Computed values

B2GP-PLYP-D3(BJ)//ωB97X-D3(BJ) predicts that the gas-phase ion-pair formation e⁻ + SiH2(OH) → SiH2⁺ + OH⁻ + e⁻ (remark: not checked against measurements) has a thermodynamic threshold (T = 0 K) of 11.46 eV. B2GP-PLYP-D3(BJ)//ωB97X-D3(BJ) predicts that the gas-phase dissociative electron attachment e⁻ + GaMe2(OH2) → GaMe(OH2) + CH3⁻ (remark: not checked against measurements) has a thermodynamic threshold (T = 0 K) of 1.52 eV.